Computed values

When the dication [Hg(C3H4N2)(H2O)5]²⁺ in water (distorted octahedral, singlet, ligand bound by 1 ring N, protonated at ring N; ligand, in any protonation state: pyrazole) is calculated with ωB97M-V/SMD//B3LYP-D4 with no outer waters, the Hg–N(ring) WBI is 0.33, the smallest Wiberg bond order among the Hg–OH2 bonds is 0.04 and the max Wiberg BO for Hg–aqua bonds is 0.17.